{"formula": "BaInAlSi", "sg": "#31", "xc": "DFT-r2SCAN", "density [g/cm3]": 4.65, "energy above the convex hull of competing phases [meV/atom]": 43, "cohesive energy of the solid [eV/atom]": 3.61, "electronic density of states at the Fermi level N(EF) [per eV per atom]": 0.16}